Calculated properties

At the HSE06 level, Y_Hf–Al_Hf in polar orthorhombic HfO2 (Pca2_1) (charge -1, spin 1/2, about C1 symmetry, nucleus: O with 1 Al at 1.90 Å, 1 Hf at 2.29 Å and 1 Y at 2.56 Å, with the most spin) (remark: this charge is never the stable one; the electron may be partly the host's own) shows a smallest-magnitude principal value of the ¹⁷O hyperfine tensor of 57.1 MHz, an intermediate-magnitude principal value of the ¹⁷O hyperfine tensor of 57.2 MHz, a principal component of A(¹⁷O) with the largest absolute value of -269 MHz and a core-polarisation term of the isotropic ¹⁷O HFCC of 93.3 MHz.